Calculated properties

Q: What does optB88-vdW//rev-vdW-DF2 give for the reaction RuCl2(CO)3(g) + H2(g) → Ru(s) + 3 CO(g) + 2 HCl(g) (remark: this method missed its lab check, putting depositions too far uphill)?
A: The ΔE_el for the reaction is 2.29 eV, the Δ_rG at 200 °C, p_i = 1 bar for every gas is 0.13 eV, the Δ_rG at 300 °C, p_i = 1 bar for every gas is -0.29 eV and the Δ_rG at 400 °C, p_i = 1 bar for every gas is -0.69 eV.

Q: What does r²SCAN+rVV10//rev-vdW-DF2 give for the reaction MoBr4(g) + 2 HCOOH(g) → Mo(s) + 2 CO2(g) + 4 HBr(g) (remark: this method missed its lab check, putting depositions too far uphill)?
A: The ΔE_el for the reaction is 1.37 eV, the Δ_rG at 200 °C, p_i = 1 bar for every gas is -0.71 eV, the Δ_rG at 300 °C, p_i = 1 bar for every gas is -1.05 eV and the Δ_rG at 400 °C, p_i = 1 bar for every gas is -1.40 eV.